We ran LAK on r²SCAN geometries on an O atom (neighbours Ga at 1.81 Å (which has 3 O), Zn at 1.98 Å (4 O), In at 2.12 Å (5 O); 2.85 Å from the defect) at an O vacancy (charge +1; the missing O was bonded to 1 In, 1 Ga and 2 Zn; nearest metals Ga at 1.9 Å, In at 2.2 Å, Zn at 2.4 Å, Zn at 2.6 Å and Ga at 3.4 Å) in InGaZnO4 (amorphous, quench rate = 270 K/ps) (remark: not checked against measurements; a learned potential made the glass; this form is never the stable one in HSE06) and found that its ¹⁷O isotropic hyperfine coupling constant is -47.6 MHz, its smallest-magnitude principal value of the ¹⁷O hyperfine tensor is -36.8 MHz, its ¹⁷O hyperfine coupling A_yy (intermediate-magnitude principal value) is -37.3 MHz and its ¹⁷O hyperfine tensor eigenvalue of greatest magnitude is -68.8 MHz. When thermal atomic layer deposition of Ru on Ru(10-15) from Ru(tmm)(CO)3 and H2O, with the metal precursor dosed first (doses: 10 Pa for 2 s then 100 Pa for 10 s, with 5 s purges, tmm: trimethylenemethane) is calculated with a mean-field microkinetic model on RPBE//rev-vdW-DF2 (worse than guessing on published processes) (remark: this model missed its lab check; every site acts as a step edge in the model; the precursor already loosens a ligand as it lands; the model has no sink for the precursor's carbon, so any that stays limits growth; no sign that the precursor is stable), the upper edge of the ALD window within the scanned range of 50 to 400 °C is 400 °C. We ran ωB97M-V/C-PCM//B3LYP-D4 with no outer waters and a literature proton hydration energy on the aqueous half-reaction [Cu(OH)2(H2O)3] + e⁻ ⇌ [Cu(OH)2]⁻ + 3 H2O (remark: the same calculation in ωB97M-V/SMD missed its lab check) and found that its standard reduction potential vs. SHE is 0.45 V. When a Co_Nb center in niobium disilicide (P6222, hexagonal) is calculated with DFT (r2SCAN) (remark: not checked against measurements; it's magnetic in only some functionals), the ΔE_f relative to the most stable Co site (Nb-rich limit set by E_f = 0 for a native defect) is 3.06 eV, the ΔE_f relative to the most stable Co site (Si-rich limit set by E_f = 0 for a native defect) is 0.00 eV and the E_f − E_f,min for Co sites at mid-range chemical potentials is 0.00 eV. We ran r²SCAN+rVV10 on the reaction Al(CH3)3(g) + NH2* → NH(Al(CH3)2)* + CH4(g) (exchange with a surface group; the two bonds swap partners) at a surface Al atom on H-terminated AlN(0001) apart from the reaction site (H on 3 of every 4 surface atoms, including a neighbouring Al, 1.00 nm² slab cell) (remark: not checked against measurements; the surface rearranged as it relaxed) and found that its energy of the separated products relative to the separated reactants is -1.70 eV. When a free-standing Hf0.5Zr0.5O2 slab (parent phase: polar orthorhombic Pca21, orientation: (011), cation layers: 8) (polar axis c, Hf and Zr in alternate planes, with 2 × (F⁻ added on the positive face and O replaced by F on the negative face) per 37 Å² cell, faces named by its polarization as cut) is calculated with PBEsol on r²SCAN+rVV10 geometries (remark: not checked against measurements; the film left that phase as it relaxed, and what it became depends on the search), the excess energy normalised to surface area, averaged over both sides, taking the crystal and free HF and H2O at 0 K as zero is 0.623 J/m², the excess energy over the bulk monoclinic (P21/c) polymorph and free HF and H2O molecules at 0 K is 237.3 meV per cation and the E_vac at the face with positive polarisation charge referenced to E_vac at the face with negative polarisation charge is 0.00 eV. When substitutional Al on the W site in amorphous W39Si23N38 (averaged over sites) is calculated with RPBE on r²SCAN geometries (remark: not checked against measurements; a learned potential made the glass; some hops don't start from their lowest state; sites were chosen for an easy hop of the host's atom), the energy gained on bringing a W vacancy from far away to a neighbouring site is 0.00 eV, the migration barrier into a neighboring W vacancy is 0.39 eV and the relative activation energy for vacancy hopping vs W (barrier difference less binding) is -0.89 eV. When acetone adsorbed on a-Al2O3 with an OH site density of 7.2 sites/nm² (1.11 nm² slab cell, gas phase at 10 Pa) is calculated with transition-state theory on HSE06-D3(BJ)//r²SCAN+rVV10 (remark: not checked against measurements; includes a surface proton's move; one patch of a glass that a learned potential made; the slab has a lower form), the log10 θ_eq of the intact molecule at 250 °C, neglecting reactions is -4.0. When an In atom (with a share of the trapped electrons; neighbours O at 2.05, 2.15 and 2.28 Å; nearest metal In at 2.88 Å; 1.3 Å from the defect) at an O vacancy (charge 0; the missing O was bonded to 3 In; nearest metals In at 1.3 Å, In at 1.9 Å, In at 2.5 Å, In at 3.6 Å and In at 3.6 Å) in amorphous phase of In-Ga-Zn-O with 10:1:1 cation stoichiometry is calculated with DFT (r2SCAN) (remark: not checked against measurements; a learned potential made the glass; includes a lasting rearrangement of the glass; with the core hole its sign may differ), the In 1s XPS binding energy shift (initial-state approximation) referenced to the mean of all In sites in the defect-free film is 0.53 eV and the In 1s binding energy shift in the initial-state approximation, relative to the same atom without the defect is 0.89 eV. When the gas-phase reaction Zr(OEt)4 + H2O → Zr(OH)(OEt)3 + EtOH is calculated with transition-state theory on PBE0-D3(BJ) (remark: not checked against measurements; the saddle lies below the separated products; the reactants first form a complex; the barrier from the reactants' complex may be much higher), the base-10 logarithm of the per-molecule reaction rate in s⁻¹ at 200 °C and p(co-reactant) = 100 Pa is 2.9, the base-10 logarithm of the per-molecule reaction rate in s⁻¹ at 300 °C and p(co-reactant) = 100 Pa is 2.7 and the base-10 logarithm of the per-molecule reaction rate in s⁻¹ at 400 °C and p(co-reactant) = 100 Pa is 2.6. When single Pd atom on freestanding 1T-PtSe2 monolayer with one Se vacancy in the top Se layer (at the transition state for crossing the sheet) is calculated with r²SCAN+rVV10, the Δz from the sheet mid-plane (positive upward) is -0.36 angstrom, the electrons lost by Pd according to Bader charge analysis is 0.09 e, the Hirshfeld spin population of Pd, N↑ − N↓ is 0.00 Bohr magnetons, the total spin magnetic moment is 0 Bohr magnetons, the d_min(Pd–Pt) is 2.40 angstrom and the d_min(Pd–Se) is 2.45 angstrom. When the reaction BuNH2 → C4H10N* + H* (by C-H scission, with the H going to the surface's N; BuNH2 = butylamine) on bare TiN(100) (1.16 nm² cell, gas at 10 Pa) is calculated with transition-state theory on optB88-vdW//r²SCAN+rVV10 (remark: r2SCAN+rVV10 missed its lab check on sticking probabilities; with estimated vibrations), the log10(k/s⁻¹) from the adsorbed state at 250 °C is 0.5.